First-principles data

When the etch step (*Si)2(*SiF)GeF + HF(g) → (*Si)(*SiF)GeF2 + *SiH (HF breaking the Ge-Si back bond; Ge in place of the reacting Si atom) on Si(100)-(2×1), with one F on each dimer atom (1.18 nm² cell) is calculated with r²SCAN+rVV10, the zero-point correction to the activation barrier (from the adsorbed state) is -0.14 eV, the zero-point correction to the transition-state energy (relative to the separated reactants) is -0.07 eV, the zero-point correction to the adsorption energy before reaction is 0.08 eV and the zero-point correction to the reaction energy (from the separated reactants to the product) is 0.01 eV.

We ran r²SCAN+rVV10 on the etch step (*O)3Si(OH) + HF(g) → (*O)3SiF + H2O(g) (HF replacing OH, with a neighbouring group of the surface as the proton's relay) on amorphous SiO2 with an OH coverage of 4.1 nm⁻² (starting geometry around one Si atom: Si-O bonds of 1.59, 1.61, 1.64 and 1.65 Å, in a cell of 1.45 nm²) (remark: one patch of a glass that a learned potential made; one site of one small amorphous model; the surface is metastable, as it has a lower form) and found that its zero-point correction to the activation barrier (from the adsorbed state) is -0.03 eV, its zero-point correction to the transition-state energy (relative to the separated reactants) is 0.04 eV, its zero-point correction to the adsorption energy before reaction is 0.07 eV and its zero-point correction to the reaction energy (from the separated reactants to the separated products) is -0.01 eV.